DFT results

Formula	Space group	System	Theory	Remark	Result
In5GaTe4Se2	P3m1	neutral selenium-site vacancy (V_Se) (next to 6 In), 36-atom cell, μi = μi(pure element)	HSE06	doubtful: it includes the strain energy of another functional's geometry	formation energy 1.09 eV
W3CrB4	Imm2	(100) surface, 7.7 Å film	HSE06	doubtful: it includes the strain energy of another functional's geometry	surface energy 4.02 J/m2
MoNi2Al	P4/mmm	-	PBEsol	-	density of states within about 0.2 eV of the Fermi level 0.801 states/eV per atom; mean Fermi velocity 3.855 10⁵ m/s
Cs2SnBr4I2	I4/mmm	(100) surface plane, 7.9 Å thick	HSE06	-	surface energy 0.06 J/m2
TiNiC	P-62m	neutral titanium on the nickel site (Ti_Ni), simulation box of 27 atoms	r2SCAN	doubtful: the average over energy may be far from the value at the Fermi level itself, and can even change the other way	density of states within about 0.4 eV of the Fermi level 0.466 states/eV per atom
VTe5	Cmcm	-	PBEsol	-	density of states within about 0.4 eV of the Fermi level 0.388 states/eV per atom; largest spin moment on one atom 1.157 μB
Co2FeAl	Fm-3m	Si substituting for Al, 1 in 8	r²SCAN+rVV10	-	substitution energy -0.47 eV
Sc8Te	P-62m	neutral carbon at an interstitial site (C_i), simulation box of 27 atoms	HSE06	-	density of states within about 0.4 eV of the Fermi level 0.652 states/eV per atom